PdPt4S8 [R-3m, No. 166], at 300 kelvin by r2SCAN -> cubic forces at classical thermal displacements percent of harmonic 16, four phonon percent of heat carrying phonons scattering 16, tunnelling percent of conductivity 11
Ca3TeO6 [R-3], at 300 K by r2SCAN -> cubic forces at classical thermal displacements percent of harmonic 14, four phonon percent of heat carrying phonons scattering 3, tunnelling percent of conductivity 4
SbO(PO4) [C2/c], at 600 K by r2SCAN -> cubic forces at classical thermal displacements percent of harmonic 18, four phonon percent of heat carrying phonons scattering 36, tunnelling percent of conductivity 15
Sr2Pt3O8 [R-3m], at 300 K by r2SCAN -> cubic forces at classical thermal displacements percent of harmonic 13, four phonon percent of heat carrying phonons scattering 3, tunnelling percent of conductivity 1